First-principles data

L12 MgAl₃, spin-restricted
functional: DFT (r2SCAN)
shear modulus: 43 GPa
Young's modulus: 109 GPa

Nb₂FeB₂ (P4/mbm, no. 127)
functional: DFT (r2SCAN)
shear modulus: 169.5 GPa
Young's modulus: 414 GPa

Ta₃Re₂GeSi₂ (Cmcm, no. 63)
functional: DFT (r2SCAN)
shear modulus: 74 GPa
Young's modulus: 202 GPa

B2 ZrOs
functional: DFT (PBE)
shear modulus: 100.7 GPa
Young's modulus: 260 GPa